Simulation summary

When a Ga-on-S antisite (Ga_S) in hexagonal digallium trisulfide [P6_1] (Wyckoff position 6a (0.0, 0.35, 0.87)) is calculated with r2SCAN with HSE06 band edges (remark: further charges may be stable), the 300 K emission peak width (FWHM) for capture of a CBM electron by the 0 charge state is 0.44 eV.

We ran r2SCAN+rVV10 with HSE06 band edges on Te vacancy in Bi3AsTe6 [R3m] (site 3a at 0 0 0.7, in the growth that favours it most) (remark: further charges may be stable) and found that its ΔHf (EF = E_VBM + Eg/2) is 1.06 eV.